unpassivated (10-10) face of wurtzite ZnO, ordered monolayer of the phosphonic acid C10H6F17O3P (R-PO(OH)2 → RPO3H* + H*, R = 1H,1H,2H,2H-perfluorodecyl, H* on a surface anion), 2.39 molecules per nm², 2 per cell | rev-vdW-DF2 | number of gauche defects in the tails: 1 per cell | average number of bonds to the surface: 2 per molecule | mean molecule–substrate oxygen–zinc bond distance: 1.96 angstrom
bare monoclinic HfO2(001), ordered monolayer of the thiol C11H25NS (R-SH → RS* + H*, R = 11-aminoundecyl, H* on a surface anion), 2.53 molecules per nm², 2 per cell | rev-vdW-DF2 | number of gauche defects in the tails: 1 per cell | average number of bonds to the surface: 2 per molecule | mean molecule–substrate sulfur–hafnium bond distance: 2.71 angstrom
bare (111)-oriented silver surface, ordered monolayer of the carboxylic acid C13H23F3O2 (R-COOH → RCOO* + ½ H2, R = 12,12,12-trifluorododecyl), 3.97 molecules per nm², 2 per cell | rev-vdW-DF2 | number of gauche defects in the tails: 0 per cell | average number of bonds to the surface: 3 per molecule | mean molecule–substrate oxygen–silver bond distance: 2.39 angstrom
clean α-Al2O3(1-102) surface, ordered monolayer of the alcohol C18H38O (R-OH → RO* + H*, R = octadecyl, H* on a surface anion), 4.11 molecules per nm², 1 per cell | rev-vdW-DF2 | number of gauche defects in the tails: 0 per cell | average number of bonds to the surface: 1 per molecule | adsorbate oxygen to surface aluminum bond length: 1.83 angstrom
bare β-Mo2N-type tetragonal W2N(001), ordered monolayer of the thiol C18H38S (R-SH → RS* + ½ H2, R = octadecyl), 5.46 molecules per nm², 1 per cell | rev-vdW-DF2 | number of gauche defects in the tails: 0 per cell | average number of bonds to the surface: 2 per molecule | mean molecule–substrate sulfur–tungsten bond distance: 2.54 angstrom
bare (10-10)-oriented ruthenium surface, ordered monolayer of the thiol C8H18S (R-SH → RS* + ½ H2, R = octyl), 3.49 molecules per nm², 2 per cell | rev-vdW-DF2 | number of gauche defects in the tails: 0 per cell | average number of bonds to the surface: 2 per molecule | mean molecule–substrate sulfur–ruthenium bond distance: 2.35 angstrom
bare Al(111), ordered monolayer of the phosphonic acid C4H11O3P (R-PO(OH)2 → RPO3H* + ½ H2, R = butyl), 4.15 molecules per nm², 2 per cell | rev-vdW-DF2 | number of gauche defects in the tails: 0 per cell | average number of bonds to the surface: 2 per molecule | mean molecule–substrate oxygen–aluminum bond distance: 1.94 angstrom
pristine RuAl(110), ordered monolayer of the thiol C11H24S (R-SH → RS* + ½ H2, R = undecyl), 3.19 molecules per nm², 2 per cell | rev-vdW-DF2 (remark: r2SCAN+rVV10's magnetism here may be an artefact) | number of gauche defects in the tails: 0 per cell | average number of bonds to the surface: 2 per molecule | mean molecule–substrate sulfur–ruthenium bond distance: 2.33 angstrom
bare (111)-oriented gold surface, ordered monolayer of the carboxylic acid C12H24O2 (R-COOH → RCOO* + ½ H2, R = undecyl), 5.49 molecules per nm², 2 per cell | rev-vdW-DF2 (remark: without the herringbone reconstruction) | number of gauche defects in the tails: 0 per cell | average number of bonds to the surface: 2 per molecule | mean molecule–substrate oxygen–gold bond distance: 2.23 angstrom
bare tetragonal SrTiO3(001), SrO-ended, ordered monolayer of the carboxylic acid C13H26O2 (R-COOH → RCOO* + H*, R = dodecyl, H* on a surface anion), 4.95 molecules per nm², 3 per cell | rev-vdW-DF2 (remark: includes a rearrangement of the surface) | number of gauche defects in the tails: 0 per cell | average number of bonds to the surface: 3.33 per molecule | mean molecule–substrate oxygen–strontium bond distance: 2.63 angstrom
bare NiAl(110), ordered monolayer of the phosphonic acid C12H27O3P (R-PO(OH)2 → RPO3H* + ½ H2, R = dodecyl), 4.33 molecules per nm², 1 per cell | rev-vdW-DF2 | number of gauche defects in the tails: 0 per cell | average number of bonds to the surface: 2 per molecule | mean molecule–substrate oxygen–aluminum bond distance: 1.90 angstrom
bare θ-TaN(0001), Ta termination, ordered monolayer of the carboxylic acid C19H38O2 (R-COOH → RCOO* + ½ H2, R = octadecyl), 4.48 molecules per nm², 1 per cell | rev-vdW-DF2 (remark: a carboxylate has bent over, and binds through its carbon too) | number of gauche defects in the tails: 0 per cell | average number of bonds to the surface: 9 per molecule | mean molecule–substrate oxygen–tantalum bond distance: 2.29 angstrom | mean molecule–substrate carbon–tantalum bond distance: 2.49 angstrom
bare rutile TiO2(110), ordered monolayer of the alcohol C10H5F17O (R-OH → RO* + H*, R = 1H,1H,2H,2H-perfluorodecyl, H* on a surface anion), 3.49 molecules per nm², 2 per cell | rev-vdW-DF2 (remark: sensitive to the slab's thickness; protons moved, so the layer isn't quite the equation's product) | number of gauche defects in the tails: 1 per cell | average number of bonds to the surface: 1 per molecule | mean molecule–substrate oxygen–titanium bond distance: 2.08 angstrom
bare (111)-oriented rhodium surface, ordered monolayer of the phosphonic acid C11H26NO3P (R-PO(OH)2 → RPO3H* + ½ H2, R = 11-aminoundecyl), 4.02 molecules per nm², 1 per cell | rev-vdW-DF2 | number of gauche defects in the tails: 0 per cell | average number of bonds to the surface: 2 per molecule | mean molecule–substrate oxygen–rhodium bond distance: 2.13 angstrom
pristine TiN(100), ordered monolayer of the phosphonic acid C6H6F9O3P (R-PO(OH)2 → RPO3H* + ½ H2, R = 1H,1H,2H,2H-perfluorohexyl), 3.2 molecules per nm², 2 per cell | rev-vdW-DF2 | number of gauche defects in the tails: 0 per cell | average number of bonds to the surface: 2 per molecule | mean molecule–substrate oxygen–titanium bond distance: 2.09 angstrom
(110)-oriented silicon passivated with one hydrogen atom on each topmost atom, ordered monolayer of the alkyne C6H10 (Si-H* + R-C≡CH → Si-CH=CHR*, R = butyl), 4.79 molecules per nm², 2 per cell | rev-vdW-DF2 | number of gauche defects in the tails: 0 per cell | average number of bonds to the surface: 1 per molecule | mean molecule–substrate carbon–silicon bond distance: 1.88 angstrom
bare (110)-oriented copper surface, ordered monolayer of the carboxylic acid C9H18O2 (R-COOH → RCOO* + ½ H2, R = octyl), 5.58 molecules per nm², 1 per cell | rev-vdW-DF2 | number of gauche defects in the tails: 0 per cell | average number of bonds to the surface: 2 per molecule | mean molecule–substrate oxygen–copper bond distance: 1.94 angstrom
bare monoclinic ZrO2(001), ordered monolayer of the carboxylic acid C19H38O2 (R-COOH → RCOO* + H*, R = octadecyl, H* on a surface anion), 3.73 molecules per nm², 1 per cell | rev-vdW-DF2 (remark: includes a rearrangement of the surface) | number of gauche defects in the tails: 0 per cell | average number of bonds to the surface: 3 per molecule | mean molecule–substrate oxygen–zirconium bond distance: 2.37 angstrom
Ge(111), with one H on each top Ge atom, ordered monolayer of the alkyne C20H38 (Ge-H* + R-C≡CH → Ge-CH=CHR*, R = octadecyl), 3.61 molecules per nm², 1 per cell | rev-vdW-DF2 | number of gauche defects in the tails: 0 per cell | average number of bonds to the surface: 1 per molecule | adsorbate carbon to surface germanium bond length: 1.96 angstrom
bare (110)-oriented tantalum surface, ordered monolayer of the alkyne C6H10 (R-C≡CH → RCC* + ½ H2, R = butyl), 5.21 molecules per nm², 2 per cell | rev-vdW-DF2 | number of gauche defects in the tails: 0 per cell | average number of bonds to the surface: 6 per molecule | mean molecule–substrate carbon–tantalum bond distance: 2.24 angstrom